First-principles data

[HSE06 on r2SCAN+rVV10 geometries] unsupported 8-cation-layer (101) slab cleaved from ferroelectric o-ZrO₂ (Pca21), polar axis c, in-plane lattice relaxed, with areas as cut, with 1 × (OH⁻ added on the positive face and H⁺ added on the negative face) per 37 Å² cell (remark: not checked against measurements; rough, as the bare film leaves this phase): energy change from the bare film (per pair of charges put on the faces, taking up H2O, negative if favorable) = -2.820 eV
[LDA on r2SCAN+rVV10 geometries] a free-standing (001) film of 6 cation layers cut from polar orthorhombic (Pca21) Hf0.5Zr0.5O2, polar axis c, Hf and Zr in alternate planes, with 1 HCl taken up on each face per 26 Å² cell, faces named by its polarization as cut (remark: not checked against measurements; the film left that phase as it relaxed, and what it became depends on the search; rough, as the bare film leaves this phase): energy change from the bare film (per HCl taken up, negative if favorable) = -2.239 eV
[r2SCAN+rVV10] unsupported 8-cation-layer (101) slab cleaved from ferroelectric o-HfO₂ (Pca21), polar axis: c, biaxial strain: -1.5%, adsorbates per 35 Å² cell: 1 OH⁻ (positive face) + 1 H⁺ (negative face) (remark: not checked against measurements; rough, as the bare film leaves this phase): energy change from the bare film (per pair of charges put on the faces, taking up H2O, negative if favorable) = -3.597 eV